Calculated properties

## copper vanadium oxide (CuV6O15) (P-1)
r2SCAN+U results
Cu-3d N(EF) per eV per Cu atom: 2.25
V-3d N(EF) per eV per V atom: 0.26
O-2p N(EF) per eV per O atom: 0.044

## barium zinc pyrovanadate (P21/c)
r²SCAN results
shortest V–O bond length: 1.65 Å
shortest Zn–O bond length: 1.96 Å
shortest Ba–O bond length: 2.72 Å

## Po (R-3m)
r2SCAN+rVV10 results
elastic stiffness C11: 64.3 GPa
elastic stiffness C12: 44.4 GPa
elastic stiffness C13: 51.5 GPa
elastic stiffness C33: 51.6 GPa
elastic stiffness C44: 23.0 GPa
elastic stiffness C14: 14.7 GPa

## C4H6CdClN3O3S (P-1)
r2SCAN+rVV10 results
⟨q_Bader⟩(Cd): 1.34 e
⟨q_Bader⟩(C): 0.60 e
⟨q_Bader⟩(O): -1.41 e
⟨q_Bader⟩(N): -0.99 e
⟨q_Bader⟩(H): 0.13 e
⟨q_Bader⟩(S): 3.38 e

## Y2CuGaGe2 (Pmm2)
r²SCAN results
average interband ε₂ between 800 and 2500 nm: 17

## ScInO3 (R-3)
r2SCAN shifted to the HSE06 gap results
direct absorption onset at α = 1 μm⁻¹: 5.08 eV
calculated absorption edge offset above Eg: 0.21 eV
direct absorption onset at α = 10 μm⁻¹: 5.52 eV
α_direct at λ = 589 nm: 0.00 per μm
maximum theoretical PV efficiency for a 0.5-micrometer-thick absorber (direct absorption only): 0.0 %

## Y3Mg3PtGa2 intermetallic (P-62m)
r²SCAN results
average Bader volume per Y atom: 17.7 Å^3
average Bader volume per Mg atom: 7.6 Å^3
average Bader volume per Pt atom: 46.0 Å^3
average Bader volume per Ga atom: 38.5 Å^3

## Ag3Au4Ga4 (P-1)
r²SCAN results
density of states at the Fermi level with spin-orbit coupling: 0.29 per eV per atom

## calcium zinc silicide (CaZnSi) (P63/mmc)
r²SCAN results
plasma frequency ωp: 1.54 eV
RMS Fermi velocity: 3.61 ×10⁵ m/s
figure of merit ρ0λ: 92.3 ×10⁻¹⁶ Ω m²
lowest plasma frequency ωp: 1.22 eV
maximum Drude plasma frequency: 1.67 eV
ρ0λ along the best axis: 91.5 ×10⁻¹⁶ Ω m²

## C8H8N2O2S4Zn (P-1)
r2SCAN+rVV10 results
average Bader volume per N atom: 9.3 Å^3
average Bader volume per H atom: 6.4 Å^3
average Bader volume per Zn atom: 13.0 Å^3
average Bader volume per C atom: 9.9 Å^3
average Bader volume per O atom: 15.8 Å^3
average Bader volume per S atom: 26.4 Å^3

## Y6GaTe3S2 (C2/m)
r2SCAN+rVV10 results
⟨q_Bader⟩(Y): 1.68 e
⟨q_Bader⟩(Ga): -2.30 e
⟨q_Bader⟩(Te): -1.45 e
⟨q_Bader⟩(S): -1.70 e

## Ni6Pt5Ga intermetallic (Immm)
r²SCAN results
volumetric mass density: 14.9 g/cm^3

## sodium cerium silver sulfide (NaCeAgS3) (P21/m)
r2SCAN shifted to the HSE06 gap results
long-wavelength refractive index: 2.54
high-frequency dielectric constant: 6.46
n(589 nm): 3.03
optical birefringence (λ → ∞): 0.480
optical anisotropy Δn (589 nm): 0.950
direct absorption onset at α = 1 μm⁻¹: 1.81 eV

## YNi2Al intermetallic (P63/mmc)
r²SCAN results
remark: metallic, and in good metals electrons carry most of the heat
electronic thermal conductivity from the Wiedemann–Franz law at 300 K: 52 W/mK
B/G: 2.10
speed of sound (longitudinal): 5.23 km/s
transverse acoustic velocity: 2.82 km/s
mean sound velocity vm: 3.15 km/s
Debye temperature (ΘD): 368 K
κph,min: 0.93 W/mK

## Ca3Ga3Al2 intermetallic (Cmcm)
r²SCAN results
G-modulus: 37.9 GPa
Young's modulus (Y): 91.6 GPa
lateral contraction ratio ν: 0.21
volumetric mass density: 3.51 g/cm^3
bulk modulus: 52.4 GPa
universal anisotropic index: 0.22

## rubidium lanthanum copper fluoride (RbLaCu2F8) (I422)
r2SCAN shifted to the HSE06 gap results
direct absorption onset at α = 1 μm⁻¹: 5.55 eV
calculated absorption edge offset above Eg: 0.08 eV
direct absorption onset at α = 10 μm⁻¹: 5.61 eV
α_direct at λ = 589 nm: 0.00 per μm
maximum theoretical PV efficiency for a 0.5-micrometer-thick absorber (direct absorption only): 0.0 %